{"compound": "stepped Ir(100) surface with a single Sb adatom at a close-packed step", "method": "r2SCAN+rVV10", "E_step − E_terrace (adatom at the lower step edge) [eV]": 0.114}